Computed values

Q: What does r²SCAN+rVV10 give for Ir_6/m-WO3(001) (clean surface) (energetically preferred 3D or upright adsorption geometry)?
A: The minimum Ir–Ir distance within the cluster is 2.34 Å, the d_min(O_surf) is 1.94 Å, the total Bader charge of the cluster is 1.86 e, the net Hirshfeld spin moment of the cluster is 1.0 μ_B and the cluster–substrate binding energy excluding the relaxation of the detached cluster (positive = bound) is 7.30 eV.